Simulation summary

formula; space group; system; lab value; method; incompressibility [GPa]
zinc-blende indium arsenide; -; -; bulk modulus 58 GPa (300 K); r2SCAN+rVV10; 60
Bi2TeS2; R-3m; -; -; r2SCAN+rVV10; 34
NaMnCrF6; P321; -; -; r2SCAN+U; 59
Na2CrF4; P2_1/c; -; -; r2SCAN+U; 51
AgGaSeS; Cc; -; -; r2SCAN meta-GGA; 61
AlSiTe3; P-31m; -; -; r2SCAN+rVV10; 30
CeMo6S8; R-3; -; -; r2SCAN+rVV10; 90
TbRh3B2; P6/mmm; treated as non-magnetic; -; r2SCAN meta-GGA; 227